DFT results

Rb2CuAlAs2 (Ibam) by HSE06 => calculated smallest direct band-gap energy E_g,dir 1.38 eV, calculated band gap in the presence of spin-orbit coupling 1.31 eV
GaAl3O6 (Pc), (21-1) surface by r2SCAN => surface energy γ 1.7 J m-2
MoNi20Zn2B6 (molybdenum nickel zinc boride) (Imm2) by r2SCAN => ΔE_f -0.2 eV per atom
Ta4VC5 (tantalum vanadium carbide) (I4/m) by r2SCAN => maximum atomic magnetic moment μ_max 1.18 μB, saturation magnetic polarisation J_s 0.00 T, magnitude of the spin polarisation of the Fermi-level density of states 0.00 %, energy gain of the FM state over the most stable alternative spin configuration -66 meV per magnetic atom
Pt2PbTe (platinum lead telluride) (P-6m2) by r2SCAN => ΔE_f -0.3 eV per atom
intermetallic PdGaSn (F-43m) by r2SCAN => V/N 20 Å³/atom
intermetallic PdAu17In36 (P4/mmm) by r2SCAN => calculated band-gap energy 0.0 eV
LaNb3O6 (lanthanum niobium oxide) (P6_322) by r²SCAN, with faces that a learned potential relaxed and DFT didn't => E_f (5 nm NP, from slabs relaxed by MLIP, not DFT) -2.775 eV per atom
TlVO3 (thallium vanadium oxide) (Pc) by r2SCAN => ΔE_f -2.1 eV per atom
BiOS (I4/mmm) by r²SCAN+rVV10 => V/N 19 Å³/atom
Ba16Sr7CuU8O48 (P-1) by HSE06 => V/N 17 Å³/atom
MgGeO3 (R3c), (11-26) surface plane by r2SCAN => surface energy γ 1.4 J m-2
intermetallic YPd5Cd2 (I4/mmm) by r2SCAN => V/N 17 Å³/atom
Sc3HfHgB7 (scandium hafnium mercury boride) (P-31m) by r2SCAN => net magnetic moment μ 0.0 Bohr magnetons per atom
Pt2SiP2Se (Pca2_1), (010) surface plane, slab: large by the study of adsorption in HSE06 (starting from r²SCAN+rVV10's structures) => adsorption energy E_ads of NH3 calculated with the HSE06 hybrid functional -1.13 eV
Ge2NbOF7 (Pc), (11-1) surface by r²SCAN+rVV10 (remark: perhaps lowered by a distortion) => surface energy γ 0.2 J m-2